Simulation summary

Formula, Symmetry, Case, Method, Remark, Result
In2Al5GaTeSe3S4, Cm, -, TM, doubtful: it includes the strain energy of another functional's geometry, formation enthalpy -0.61 eV atom⁻¹
ZrNiAuAl, P-3m1, "(11-20) surface, 10.6 Å film", PBEsol, -, DOS within ~0.2 eV of E_F 0.645 states/eV per atom
Ti4CoNi3Si4, Pm, -, PBEsol, -, volume 12.8 Å3/atom
ZrTiPdIn, P4mm, -, rev-vdW-DF2, -, DOS within ~0.2 eV of E_F 1.034 states/eV per atom; average band velocity magnitude at E_F 2.635 10⁵ m/s